First-principles data

Compound; Symmetry; Case; Theory; Remark; Result; experimental value
Ag₂Cu₃NiSn₂; Pm; -4.5% strain applied along the [010] axis; GGA-PBE; -; "a-axis lattice constant 5.706 Å; b-axis length 4.241 Å; c-axis lattice parameter 5.941 Å; density 9.094 g/cm³; mean nearest-neighbour distance 2.645 Å; min. Ni–1NN distance 2.619 Å"; -
Sc₃CoBC₃; Cm; +0.75% strain applied along the [100] axis; GGA-PBE; -; "D(E) averaged from about 0.2 eV below to about 0.2 eV above E_F 0.439 states/eV per atom; strain energy E_s 0.427 meV atom⁻¹; uniaxial stress (+ tensile, − compressive) 1.903 GPa"; -
Ag₃Cu₃Sn₂; Pmm2; -0.5% isotropic strain within the (001) plane; revTPSS; -; D(E) averaged from about 0.2 eV below to about 0.2 eV above E_F 0.265 states/eV per atom; -
ordered Sc₀.₅In₀.₅N; R3̄m; -; AM05; doubtful: it includes the strain energy of another functional's geometry; ΔH_f -0.82 eV per atom; -
wurtzite SiC; -; from an initial WZ structure; LDA; -; ΔH_f -0.26 eV per atom; SiC (phase not stated): formation enthalpy = -65.3 kJ/mol (298 K)
ordered In₀.₇₅Ga₀.₂₅P₀.₇₅As₀.₂₅; R3m; -1% isotropic strain within the (0001) plane; GGA-PBEsol; -; "strain energy E_s 2.225 meV atom⁻¹; average in-plane normal stress (+ tensile, − compressive) -1.410 GPa"; -
Hf3TiN4; Pmm2; -2.25% uniaxial strain along [001]; r²SCAN; -; "D(E) averaged from about 0.2 eV below to about 0.2 eV above E_F 0.284 states/eV per atom; uniaxial stress (+ tensile, − compressive) -11.52 GPa"; -
GaAlBN₃; P3m1; -; HSEsol; -; calculated VBM–CBM gap 4.07 eV; -
Li3Ga; Fm-3m; -1% uniaxial strain along [111]; LDA; -; "D(E) averaged from about 0.2 eV below to about 0.2 eV above E_F 0.405 states/eV per atom; average band velocity magnitude at E_F 7.934 10⁵ m/s"; -
Sr₂NbSnO₆; P4/mmm; -; LDA; doubtful: it includes the strain energy of another functional's geometry; ΔH_f -2.87 eV per atom; -
Nb₂AlN₃; C2/m; -; PET-MAD-S 1.6 (machine-learned potential); -; "G_VRH 145.1 GPa; Young's modulus (Voigt–Reuss–Hill average) 368.9 GPa; ν_VRH 0.271; polycrystalline P-wave velocity 8.082 km/s; speed of sound (shear waves, polycrystal) 4.527 km/s; Debye temperature derived from elastic moduli 697.2 K"; -
YIn₂N₃; P3̄m1; -; PET-OMAD-S (machine-learned potential); without LO-TO splitting; top zone-centre optical mode 554 1/cm; -
RuNiAl2; P4/mmm; -; GGA-PBEsol; -; V/N 12.6 A^3/atom; -
MgAl₃B₈; Pmmm; +3.6% equibiaxial strain in (001), other strain components zero; GGA-PBEsol; without LO-TO splitting; top zone-centre optical mode 935 1/cm; -
AuO2F6; P-1; +1.5% biaxial strain in the (001) plane; rev-vdW-DF2; doubtful: the average over energy may be far from the value at the Fermi level itself, and can even change the other way; D(E) averaged from about 0.2 eV below to about 0.2 eV above E_F 1.012 states/eV per atom; -
ordered Al₀.₇₅Ga₀.₂₅N; Pm3̄m; under 9 GPa pressure; PET-OMat-S (machine-learned potential); -; V/N 8.5 A^3/atom; -